DFT results

r²SCAN+rVV10 gives orthorhombic AgSeSrTe$_2$Y (space group No. 63) a DOS effective mass m$_d$* of the conduction band of 0.62 m0, a conduction-band effective DOS at 300 K of 1.2e+19 cm^-3, an energy separation between the two lowest conduction bands of 0.27 eV, an effective mass (holes) of 0.57 m0, a m*$_{DOS}$,h of 0.72 m0 and an effective density of states in the valence band at 300 K of 1.5e+19 cm^-3.
DFT (r2SCAN) predicts that ZrSnO4 (space group Cmmm) has a DOS effective mass m$_d$* of the conduction band of 0.41 m0, a conduction-band effective DOS at 300 K of 6.5e+18 cm^-3, an energy separation between the two lowest conduction bands of 2.07 eV, an effective mass (holes) of 1.8 m0, a m*$_{DOS}$,h of 1.8 m0 and an effective density of states in the valence band at 300 K of 5.9e+19 cm^-3.